Computed values

Crystal	Symmetry	System	Method	Result
Pb2Si2CGe3	No. 35	with the lattice vectors of Sn2Si2CGe3	LDA	DOS within ~0.2 eV of E_F 0.252 states/eV per atom
Co6RuNi	Pmm2	-	MACE-MPA-0 (machine-learned potential)	formation energy per atom 0.07 eV atom⁻¹